PBEsol on r2SCAN+rVV10 geometries run on unsupported 8-cation-layer ZrO2 (112) slab cleaved from the tetragonal P42/nmc phase, indices for (a, b, c) = (3.6, 3.6, 5.2) Å, 3 HCl(ads) per 37 Å² on each side (remark: not checked against measurements; the bare film is only metastable; it may have no barrier to the lower form; only metastable) finished: energy of adsorption on the initially bare film, per HCl (negative when energetically favoured) = -1.538 eV